Ge1 Pd3 Pt3 Si2 (space group P-6, hexagonal) / PET-OMat-S (machine-learned potential) / shear modulus (Hill average) 51.76 GPa / Young's modulus (Hill average) 141.8 GPa / highest zone-centre vibration of the computed cell 353.0 cm⁻¹ / energy of mixing from PtPdSi and PtPdGe in the P-62m structure -10.71 meV/atom
Pb1 Se2 Sn1 (space group P4/mmm, tetragonal) / DFT (PBEsol) (remark: doubtful) / shear modulus (Hill average) 30.03 GPa / Young's modulus (Hill average) 76.36 GPa / Poisson's ratio (Hill average) 0.271 / longitudinal speed of sound in a polycrystal 3.613 km/s / transverse speed of sound in a polycrystal 2.024 km/s / elastic Debye temperature 222.5 K
C3 N4 Nb2 Ti5 (space group R3m, rhombohedral) / MACE-MPA-0 (machine-learned potential) / shear modulus (Hill average) 167.3 GPa / Young's modulus (Hill average) 420.9 GPa / elastic constant C11 507.5 GPa / elastic constant C12 169.1 GPa / elastic constant C13 198.2 GPa / elastic constant C33 460.6 GPa
Bi1 S1 Sb1 Te2 (space group C2/m, monoclinic) / PET-OMAD-S+D3(BJ) (machine-learned potential) / shear modulus (Hill average) 21.22 GPa / Young's modulus (Hill average) 54.69 GPa / Poisson's ratio (Hill average) 0.289 / longitudinal speed of sound in a polycrystal 3.167 km/s / transverse speed of sound in a polycrystal 1.726 km/s / elastic Debye temperature 186.9 K